[rVV10] BrCaO (C2/m, #12), 2D form, 2 layers: electron affinity = 5.04 eV